First-principles data

BrNNi2 in P3m1, no. 156 (at 15 GPa) was studied in PBEsol, where its average DOS within approximately ±0.2 eV of the Fermi level equals 0.929 states/eV per atom.
Within r²SCAN, WSiC2 in P3m1 (+1% uniaxial strain along [11-20], other dimensions held) is found to have an average DOS within approximately ±0.2 eV of the Fermi level of 0.348 states/eV per atom.
Within PBE, Ta3Ge in Pm-3n (on the lattice of V3Ge) is found to have an average DOS within approximately ±0.2 eV of the Fermi level of 0.910 states/eV per atom.
rock-salt titanium nitride in Fm-3m, no. 225 (+1.6% uniaxial strain parallel to [001]) was studied in PBEsol, where its average DOS within approximately ±0.2 eV of the Fermi level equals 0.410 states/eV per atom, its ⟨v_F⟩ equals 7.204 10⁵ m/s, its strain energy equals 4.381 meV atom⁻¹ and its stress along the uniaxial loading direction (positive for tension) equals 9.149 GPa.